| compound | space group | system | functional | remark | result |
|---|---|---|---|---|---|
| Bi6ZrO12 | R-3 | (10-11) surface, ending in O over Bi and, on the other side, ending in BiO over O | r2SCAN meta-GGA | - | average surface energy of the two slab faces 0.34 J/m2; mean direction-averaged surface stress (tensile positive) 0.3 N/m |
| chalcostibite CuSbS2 | - | vacancy on the antimony sublattice | r2SCAN+rVV10 with HSE06 band edges | further charges may be stable | (1+/1-) CTL above the VBM 0.39 eV; (1+/1-) CTL below the CBM 1.23 eV; (1-/3-) CTL above the VBM 0.46 eV; (1-/3-) CTL below the CBM 1.16 eV |
| Zr3Pd2PtIn3(11-21) | P-62m, No. 189 | Pt termination above In | r2SCAN meta-GGA | - | work function 4.41 eV |
| ordered Ge0.125Si0.875 | P-43m, No. 215 | vacancy on the germanium sublattice | r2SCAN with HSE06 band edges | - | ZPL energy for hole capture by the -1 charge state 0.75 eV; d_FC (hole capture, initial charge state -1) 0.14 eV; ⟨ħω⟩ (h⁺ capture, initial q = -1) 31 meV; lower limit on the Huang–Rhys factor for hole capture by a center of charge -1 4.7; crossing-point barrier for nonradiative multiphonon hole capture by the center in charge state -1 0.62 eV; peak emission energy E_em for hole capture at charge -1 (if radiative) 0.60 eV |
| Nb6RhPd(111) | Pm-3, No. 200 | half a plane of Pd termination above 3 Nb | r2SCAN meta-GGA | - | work function 3.79 eV |
| PrPdZn(11-21) | P-62m, No. 189 | PdZn termination above Pr and, on the other side, 2 Pd termination above 2 Pr | r2SCAN meta-GGA | - | average surface energy of the two slab faces 1.04 J/m2; mean direction-averaged surface stress (tensile positive) 0.8 N/m |
| CaZnFe(AsO4)2(O2) | P-1, No. 2 | (010) face, O termination above Fe (out of CaFe) and O, from the bulk band edges | HSE06 hybrid DFT | - | electron affinity (EA) 6.18 eV |
| CaRh2Ge2 | I4/mmm | (001) surface, ending in Ge over 2 Rh | r2SCAN meta-GGA | - | work function 4.67 eV |
| Hf5Al3N(10-10) | P63/mcm, No. 193 | Al termination above Hf | r2SCAN meta-GGA | - | outward relaxation of surface Al atoms relative to the slab center 0.08 angstrom |
| Cu2ZnGeTe4 | I-4 | Ge on Zn's site | r2SCAN+rVV10 with HSE06 band edges | further charges may be stable | PL FWHM (300 K, electron capture, initial charge +2) 0.18 eV |
| Sc2SeS2 | Immm | Fe on Sc's site | r2SCAN with HSE06 band edges | - | FWHM at 300 K of the luminescence from hole capture by a centre of charge -1 0.32 eV |
| PtHg4(100) | Im-3m, No. 229 | half a plane of Pt termination above 4 Hg | r2SCAN meta-GGA | - | surface energy σ 0.84 J/m2 |
| BaPd2SbP(101) | I4/mmm, No. 139 | half a plane of Pd termination above Ba | r2SCAN meta-GGA | - | surface energy σ 0.88 J/m2 |
| GaIrO4(100) | I41md, No. 109 | O termination above GaIrO2 | r2SCAN meta-GGA | - | surface energy σ 1.24 J/m2 |
| CdIn4As4S | R3m, No. 160 | interstitial hydrogen | HSE06 hybrid DFT | - | (1+/0) CTL above the VBM 0.47 eV; (1+/0) CTL below the CBM 0.00 eV |
| Y2CuFeO6(11-3) | P21/c, No. 14 | O termination above 3 O | r2SCAN+U | - | outward relaxation of surface O atoms relative to the slab center -0.21 angstrom |